monoclinic Y₃Ir₂Sn₄ (C2/m, No. 12); DFT-r2SCAN; average volume per atom: 23.6 Å³/atom